Task: estimate the WC result for Al3P2As (space group P3m1) (+1.5% uniaxial strain along [1-100]).
Answer: volume 21 Å³/atom